{"formula": "SrAgAl3Ga3", "sg": "P4mm", "xc": "LDA", "remark": "doubtful: it includes the strain energy of another functional's geometry", "energy of mixing from SrAgAl6 and SrAgGa6 in the P4/mmm structure [meV/atom]": -29.18}